Simulation summary

[r2SCAN] low-density non-crystalline InGaZnO₄ (mass density 5.53 g/cm³), O atom (bonded to 2 In and 1 Ga; 2.22 Å from the defect) at interstitial H (charge +1; as a hydroxyl; nearest metals In at 2.5 Å, Zn at 2.6 Å, In at 2.6 Å, Zn at 2.7 Å and Ga at 2.9 Å) (remark: not checked against measurements; a learned potential made the glass; includes a lasting rearrangement of the glass; without the cell's charged background, about 0.2 eV higher per unit of positive charge; with the core hole its sign may differ): initial-state O 1s core-level binding energy shift relative to the O average in the defect-free film = -0.15 eV, ΔE_B(O 1s, initial state) with respect to the same site in the defect-free cell = -0.17 eV